(11-20) Pt₂La₂SbP surface [P3m1], 8.8 Å thick layer | HSE06 | calculated electronic band gap: 0.43 eV
Ga₅In₂AlAs₇Sb [Pm] | r2SCAN | calculated electronic band gap: 0.00 eV